First-principles data

Within Boltzmann equation in r²SCAN, NaCa2Mg2V3O12 (I41/acd) is found to have a fraction of the phonon thermal conductivity carried by interband tunneling at 300 K (r2SCAN BTE) of 27.65 %, a κph anisotropy ratio (max/min, 300 K, r2SCAN-BTE) of 1.04, a lowest directional κL at 300 K (r2SCAN, phonon BTE) of 3.25 W m-1 K-1, a r2SCAN BTE mode-averaged phonon linewidth normalized by frequency at 300 K of 2.00 % and a r²SCAN-calculated mean κph at 300 K of 3.33 W m-1 K-1. Within hybrid DFT (HSE06), Cs2P4O11 (P21212) is found to have a total magnetic moment per atom of 0.00 Bohr magnetons per atom. Within DFT (r2SCAN), ordered Zr0.25Ti0.75 (Pmmn) is found to have a shear modulus of elasticity of 45 GPa and a modulus of elasticity of 118 GPa. Within r²SCAN+rVV10, sulvanite Cu3VS4 (P-43m) (temperature: 300) is found to have a κL,c(300 K) from DFT (r2SCAN) + phonon BTE of 10.75 W m-1 K-1.